Hf2Te in I4/mmm, on the lattice of Ti2Te by HSE06 → density of states within about 0.2 eV of the Fermi level 0.395 states/eV per atom, mean Fermi velocity 7.712 10⁵ m/s